First-principles data

- orthorhombic LiKO (Cmce): r2SCAN+U magnetic moment 0.00 Bohr magnetons per atom
- cubic Th₅La₃ (Im-3m): r2SCAN+rVV10 magnetic moment 0.00 Bohr magnetons per atom
- Na2BaAs2 (I4/mmm): DFT (r2SCAN) magnetic moment 0.00 Bohr magnetons per atom
- Sc3CuAl3Ge2 (P-62m): DFT (r2SCAN) magnetic moment 0.00 Bohr magnetons per atom
- triclinic RbCO₂N₆ (P-1): r2SCAN+rVV10 magnetic moment 0.00 Bohr magnetons per atom
- orthorhombic HfAsI (Pmmn): r2SCAN+D4 magnetic moment 0.00 Bohr magnetons per atom
- orthorhombic Ir₂Ca₂Ge (Immm): r2SCAN+rVV10 magnetic moment 0.00 Bohr magnetons per atom
- monoclinic V₂LiNaO₆ (C2/c): DFT (r2SCAN) magnetic moment 0.00 Bohr magnetons per atom
- tetragonal AgK₄Br₅ (I4/m): r2SCAN+rVV10 magnetic moment 0.00 Bohr magnetons per atom
- monoclinic ThTe₂I₂ (C2/m): vdW-DF3-opt2 magnetic moment 0.00 Bohr magnetons per atom
- rhombohedral LaAgC₂O₆ (R3): DFT (r2SCAN) magnetic moment 0.00 Bohr magnetons per atom
- trigonal Hg₂LaKSe₄ (P-3m1): r2SCAN+rVV10 magnetic moment 0.00 Bohr magnetons per atom
- triclinic MoRbB₃O₈ (P1): DFT (r2SCAN) magnetic moment 0.00 Bohr magnetons per atom
- Ca2Zr2S5 (P-3m1): DFT (r2SCAN) magnetic moment 0.00 Bohr magnetons per atom
- orthorhombic PbTlSCl (Cmc2₁): DFT (r2SCAN) magnetic moment 0.00 Bohr magnetons per atom
- Li7O2BrCl2 (I4/mmm): DFT (r2SCAN) magnetic moment 0.00 Bohr magnetons per atom
- orthorhombic MoNbTa₂As₄ (Pmm2): rev-vdW-DF2 magnetic moment 0.00 Bohr magnetons per atom
- rhombohedral Zn₄RbSbP₂ (R-3m): DFT (r2SCAN) magnetic moment 0.00 Bohr magnetons per atom
- trigonal IrSrPH (P3m1): r2SCAN+rVV10 magnetic moment 0.00 Bohr magnetons per atom
- orthorhombic AlYC (Cmcm): DFT (PBEsol) magnetic moment 0.00 Bohr magnetons per atom
- tetragonal cadmium orthogermanate (I4/mmm): hybrid DFT (HSE06) magnetic moment 0.00 Bohr magnetons per atom
- orthorhombic ZnBeHf₂B (Amm2): DFT (r2SCAN) magnetic moment 0.00 Bohr magnetons per atom
- rhombohedral La₂CBr₂ (R-3m): rev-vdW-DF2 magnetic moment 0.00 Bohr magnetons per atom
- Na2AlF5 (P4/mmm): r2SCAN+rVV10 magnetic moment 0.00 Bohr magnetons per atom